- tetragonal Mn4WTa5 (P4/mmm, no. 123): r²SCAN DOS at E_F with SOC 0.49 per eV per atom, spin-orbit-corrected cohesive energy E_coh 5.90 eV atom⁻¹
- TiHg2Cd (P4/mmm): r²SCAN DOS at E_F with SOC 0.54 per eV per atom
- TaRhCu (Imm2): r²SCAN DOS at E_F with SOC 0.57 per eV per atom, spin-orbit-corrected cohesive energy E_coh 5.89 eV atom⁻¹
- tetragonal Sn2InLa5 (I4/mcm, no. 140): r²SCAN DOS at E_F with SOC 0.75 per eV per atom
- Mg2Pt3Zn4 (C2/m): r²SCAN DOS at E_F with SOC 0.29 per eV per atom, spin-orbit-corrected cohesive energy E_coh 3.30 eV atom⁻¹
- orthorhombic CrPo2 (Pnnm, no. 58): r2SCAN+rVV10 DOS at E_F with SOC 0.56 per eV per atom
- monoclinic Sn2NiY2 (C2/m, no. 12): r²SCAN DOS at E_F with SOC 0.61 per eV per atom
- rhombohedral SnInAu4Mg2 (R-3m, no. 166): r²SCAN DOS at E_F with SOC 0.27 per eV per atom